Computed values

transition-state theory on ωB97M-V//r²SCAN+rVV10 gives the reaction O-H* + HfCl4 → O-HfCl3* + HCl at a full inhibitor layer of pinacolborane (bound by HBpin + H* → BC6H12O2* + H2; 3.3 per nm²), less one molecule per cell, on amorphous HfO2 with 6.7 OH/nm² (1.19 nm² periodic slab, gas held at 10 Pa) (remark: not checked against measurements; from a constrained structure, not a true saddle; one patch of a glass that a learned potential made; the rate leaves out the wait in a deeper state, so may be far too fast; the top may be a constrained point on the way into the layer; with estimated vibrations) a log10 of the net turnover frequency in s⁻¹ at 150 °C, neglecting competing reactions of 4.2, a log10 of the net turnover frequency in s⁻¹ at 250 °C, neglecting competing reactions of 4.1 and a log10 of the net turnover frequency in s⁻¹ at 350 °C, neglecting competing reactions of 4.1.
transition-state theory on r²SCAN+rVV10 predicts that the reaction [C2F3O2]* + Mo(CO)6 → [C2F3O2]Mo(CO)5* + CO at a full inhibitor layer of CF3COOH (bound by CF3COOH → C2O2F3* + ½ H2; 5.6 per nm²), less one molecule per cell, on bare TiN(100) slab (1.78 nm² periodic slab, gas held at 10 Pa) (remark: not checked against measurements; from a constrained structure, not a true saddle; the final products' energy is unknown; with estimated vibrations) has a log10 of the net turnover frequency in s⁻¹ at 150 °C, neglecting competing reactions of -49.9, a log10 of the net turnover frequency in s⁻¹ at 250 °C, neglecting competing reactions of -40.7 and a log10 of the net turnover frequency in s⁻¹ at 350 °C, neglecting competing reactions of -34.5.
transition-state theory on r²SCAN+rVV10 gives the reaction C4H11O3Si* + H2O → Si(nBu)(OH)3 + OH* at a full inhibitor layer of butyltrihydroxysilane (bound by Si(nBu)(OH)3 → SiC4H11O3* + ½ H2; 5.4 per nm²) on bare Cu(111) (1.48 nm² cell, gas at 10 Pa) (remark: this method missed its lab check on layers' densities and losses; a higher saddle may lie on the way; a lower path may exist) a log10 of the net turnover frequency in s⁻¹ at 150 °C, neglecting competing reactions of -9.1, a log10 of the net turnover frequency in s⁻¹ at 250 °C, neglecting competing reactions of -5.5, a log10 of the net turnover frequency in s⁻¹ at 350 °C, neglecting competing reactions of -3.1 and a log10 of the net turnover frequency in s⁻¹ at 450 °C, neglecting competing reactions of -1.8.
transition-state theory on rev-vdW-DF2//r²SCAN+rVV10 predicts that the reaction O-H* + Ru(EtCp)2 → O-Ru(EtCp)* + EtCpH (Ru(EtCp)2 = bis(ethylcyclopentadienyl)ruthenium) at a full inhibitor layer of 2,2,6,6-tetramethyl-3,5-heptanedione (enol) (bound by Hthd + OH* → C11H19O2* + H2O; 1.4 per nm²) on amorphous SiO2 with 4.1 OH/nm² (1.45 nm² periodic slab, gas held at 10 Pa) (remark: not checked against measurements; one patch of a glass that a learned potential made; the reference layer relaxed to a lower form; the slab has a lower form; with estimated vibrations) has a log10 of the net turnover frequency in s⁻¹ at 150 °C, neglecting competing reactions of -33.0 and a log10 of the net turnover frequency in s⁻¹ at 250 °C, neglecting competing reactions of -27.3.
transition-state theory on optB88-vdW//r²SCAN+rVV10 gives the reaction [C4H9S]* + Si(OH)(OtBu)3 → OH* + [C4H9S]Si(OtBu)3 (Si(OH)(OtBu)3 = tris(tert-butoxy)(hydroxy)silane) at a full inhibitor layer of butanethiol (bound by BuSH → C4H9S* + ½ H2; 6.1 per nm²), less one molecule per cell, on bare W(110) (1.48 nm² cell, gas at 10 Pa) (remark: not checked against measurements; a surface atom is drawn up, over an unknown barrier; an inhibitor lifts off the surface, over an unknown barrier; from a constrained structure, not a true saddle; the final products' energy is unknown; the reference layer relaxed to a lower form; with estimated vibrations) a log10 of the net turnover frequency in s⁻¹ at 150 °C, neglecting competing reactions of -97.5, a log10 of the net turnover frequency in s⁻¹ at 250 °C, neglecting competing reactions of -79.7 and a log10 of the net turnover frequency in s⁻¹ at 350 °C, neglecting competing reactions of -67.6.
transition-state theory on optB88-vdW//r²SCAN+rVV10 gives the reaction [C4H9S]* + AlEt3 → Et* + [C4H9S]AlEt2 (AlEt3 = triethylaluminium) at a full inhibitor layer of butanethiol (bound by BuSH → C4H9S* + ½ H2; 5.7 per nm²), less one molecule per cell, on bare (0001) face of ruthenium (1.57 nm² periodic slab, gas held at 10 Pa) (remark: not checked against measurements; no saddle was found; the products lie above the transition state; with estimated vibrations) a log10 of the net turnover frequency in s⁻¹ at 150 °C, neglecting competing reactions of -11.1, a log10 of the net turnover frequency in s⁻¹ at 250 °C, neglecting competing reactions of -8.2 and a log10 of the net turnover frequency in s⁻¹ at 350 °C, neglecting competing reactions of -6.3.
transition-state theory on rev-vdW-DF2//r²SCAN+rVV10 predicts that the reaction N-H* + HfCl4 → N-HfCl3* + HCl at a full inhibitor layer of pinacolborane (bound by HBpin + H* → BC6H12O2* + H2; 1.7 per nm²) on amorphous Si3N4 with surface densities of 4.3 NH2 and 4.3 NH per nm² (1.16 nm² periodic slab, gas held at 10 Pa) (remark: not checked against measurements; an unconfirmed saddle; its edge-sharing tetrahedra may be unusually reactive; one patch of a glass that a learned potential made; the separated products may be too high; the slab has a lower form; with estimated vibrations) has a log10 of the net turnover frequency in s⁻¹ at 150 °C, neglecting competing reactions of -0.8, a log10 of the net turnover frequency in s⁻¹ at 250 °C, neglecting competing reactions of 0.5 and a log10 of the net turnover frequency in s⁻¹ at 350 °C, neglecting competing reactions of 0.2.
transition-state theory on HSE06-D3(BJ)//r²SCAN+rVV10 predicts that the reaction GaCl3 → GaCl2* + Cl* at a full inhibitor layer of aniline (bound by aniline + OH* → C6H6N* + H2O; 4.5 per nm²), less one molecule per cell, on amorphous Al2O3 with 7.2 OH/nm² (1.11 nm² periodic slab, gas held at 10 Pa) (remark: not checked against measurements; from a constrained structure, not a true saddle; one patch of a glass that a learned potential made; the product can fall back, so it assumes a further step that takes 1 s; the slab has a lower form; the top may be a constrained point on the way into the layer; with estimated vibrations) has a log10 of the net turnover frequency in s⁻¹ at 150 °C, neglecting competing reactions of 3.2, a log10 of the net turnover frequency in s⁻¹ at 250 °C, neglecting competing reactions of 0.7 and a log10 of the net turnover frequency in s⁻¹ at 350 °C, neglecting competing reactions of -1.6.